free-standing (-111) slab of monoclinic (P21/c) ZrO2 with 5 cation layers, with 4 adsorbed HF per face in a 44 Å² surface unit cell by r²SCAN on r²SCAN+rVV10 geometries (remark: not checked against measurements; sensitive to the arrangement of H) → vacuum-level difference ΔE_vac between the two sides (absolute value) 0.00 eV
a free-standing (100) film of 6 cation layers cut from monoclinic (P21/c) HfO2, with 2 H2O taken up on each face per 27 Å² cell by HSE06 on r²SCAN+rVV10 geometries (remark: not checked against measurements; sensitive to the arrangement of H) → vacuum-level difference ΔE_vac between the two sides (absolute value) 0.00 eV, IE shift vs. bare film (from bulk E_v, avg. of both faces) -0.74 eV
free-standing (010) slab of monoclinic (P21/c) Hf0.5Zr0.5O2 with 6 cation layers, alternating Hf and Zr planes, 2 H2O adsorbed per 27 Å² cell on each surface by r²SCAN on r²SCAN+rVV10 geometries (remark: not checked against measurements; sensitive to the arrangement of H) → vacuum-level difference ΔE_vac between the two sides (absolute value) 0.02 eV